DFT results

| crystal | symmetry | functional | result |
|---|---|---|---|
| monoclinic La<sub>6</sub>P<sub>2</sub>Se<sub>3</sub>S | C2/m, no. 12 | r2SCAN+rVV10 | normalized first moment of the occupied Se 4p projected density of states about E<sub>F</sub> -4.20 eV; electron occupation of the 3p subshell per sulfur atom 4.5; normalized first moment of the occupied S 3p projected density of states about E<sub>F</sub> -4.63 eV |
| tetragonal AuGe<sub>5</sub>Se<sub>4</sub> | I4/mmm, no. 139 | DFT-r2SCAN | normalized first moment of the occupied Se 4p projected density of states about E<sub>F</sub> -3.79 eV |
| rhombohedral Ac<sub>2</sub>Ni<sub>2</sub>Se | R-3m, no. 166 | r2SCAN+rVV10 | normalized first moment of the occupied Se 4p projected density of states about E<sub>F</sub> -3.79 eV |
| rhombohedral MnZr<sub>2</sub>TiS<sub>6</sub> | R3, no. 146 | DFT-r2SCAN | normalized first moment of the occupied S 3p projected density of states about E<sub>F</sub> -4.02 eV |
| Y6SbP4 | Cmcm | DFT-r2SCAN | normalized first moment of the occupied P 3p projected density of states about E<sub>F</sub> -3.07 eV |
| cubic Np<sub>3</sub>As<sub>4</sub> | I-43d, no. 220 | DFT-r2SCAN | normalized first moment of the occupied As 4p projected density of states about E<sub>F</sub> -2.29 eV |
| monoclinic Y<sub>5</sub>PTe<sub>5</sub> | C2/m, no. 12 | r2SCAN+rVV10 | normalized first moment of the occupied Te 5p projected density of states about E<sub>F</sub> -3.67 eV |
| trigonal TaV<sub>3</sub>C<sub>2</sub>As<sub>2</sub> | P3m1, no. 156 | DFT-r2SCAN | normalized first moment of the occupied As 4s projected density of states about E<sub>F</sub> -12.07 eV; electron occupation of the 4p subshell per arsenic atom 3.6; normalized first moment of the occupied As 4p projected density of states about E<sub>F</sub> -4.27 eV |